{"compound": "Li5BiSi2O8", "space_group": "C2", "method": "r2SCAN", "electron density of states mass [m_e]": 2.4, "effective density of conduction states at 300 K [per cm³]": 9.2e+19, "distance to the next conduction band [eV]": 1.01, "hole mass [m_e]": 2.7, "hole density of states mass [m_e]": 5.0, "effective density of valence states at 300 K [per cm³]": 2.8e+20}
{"compound": "Ca3Al2Si2", "space_group": "Immm, #71", "method": "r2SCAN", "elastic constant (C44) [GPa]": 29.3, "elastic constant (C55) [GPa]": 40.8, "elastic constant (C66) [GPa]": 38.3}
{"compound": "La2RhAgZn", "space_group": "P2_1/m, #11", "method": "r2SCAN", "plasma frequency [eV]": 2.73, "rms Fermi velocity [×10⁵ m/s]": 3.54, "resistivity times mean free path [×10⁻¹⁶ Ω m²]": 24.8, "lowest plasma frequency [eV]": 2.14, "highest plasma frequency [eV]": 3.15, "resistivity times mean free path along best axis [×10⁻¹⁶ Ω m²]": 19.8}
{"compound": "K3CuF6", "space_group": "P2_1/c, #14", "method": "r2SCAN", "energy above hull [meV/atom]": 0.0, "cohesive energy [eV/atom]": 3.74, "density [g/cm³]": 3.07}
{"compound": "Ti5Mn4Sn", "space_group": "P4/mmm", "method": "r2SCAN", "largest spin moment within a sphere [μB]": 3.09}
{"compound": "Mg3Al14O24", "space_group": "Cm", "method": "r2SCAN", "electron mass (at 20° from a) [m_e]": 0.40, "electron mass (along b) [m_e]": 0.41, "electron mass (at 20° from the normal to the ab plane) [m_e]": 0.41}
{"compound": "Sb3O4F", "space_group": "Cc, #9", "method": "r2SCAN+rVV10", "mean Bader charge (Sb) [e]": 1.99, "mean Bader charge (O) [e]": -1.29, "mean Bader charge (F) [e]": -0.80}
{"compound": "C16H12O2", "space_group": "P21", "method": "r2SCAN+rVV10", "electron mass (along b) [m_e]": 5.1}